## ZnMgSe₂ [Cm]
LC-ωPBE results
remark: doubtful: it includes the strain energy of another functional's geometry
energy relative to the Pmc21 order: 7.504 meV/atom